Simulation summary

Task: estimate the r²SCAN molecular dynamics result for the recoil ejection of HfF from the surface of fluorinated m-HfO2(-111) (18.3 F/nm²) (HfF launched outward along the surface normal with 13.84 eV, all its atoms moving at one velocity, 3 Hf-O and 4 Hf-F surface bonds, Hf 1.78 Å below the highest atom, 1.31 nm² cell at 0 K, single run).
Answer: HfF3 exit angle relative to the normal as it clears the surface 13 °, lateral center-of-mass kinetic energy of HfF3 upon detachment from the surface 0.15 eV, rovibrational kinetic energy of HfF3 as it clears the surface 0.24 eV, E_kin of the slab at the instant the ejected HfF3 clears the surface 2.04 eV and max atomic displacement (slab atoms, at the time of HfF3 escape) 1.53 Å